First-principles data

Within r²SCAN, monoclinic Na2AgNpSe4 [P2/m] is found to have a product of resistivity and electron mean free path along the least favourable axis of 145 ×10⁻¹⁶ Ω m² and a current spin polarisation P of 69 %.
Bi6PuO12 [P-1] was studied in r2SCAN+U, where its Pu 5f orbital occupancy per atom equals 4.7, its VBM-referenced center of mass of the occupied Pu 5f partial DOS equals -1.91 eV, its O 2p orbital occupancy per atom equals 4.9 and its VBM-referenced center of mass of the occupied O 2p partial DOS equals -2.56 eV.